Computed values

| Compound | Case | Method | Binding energy of the two layers [J/m²] |
|---|---|---|---|
| AlGaSSe | nanosheet, two monolayers stacked with a 180° twist, selenium above selenium | r2SCAN+D3(BJ) | 0.253 |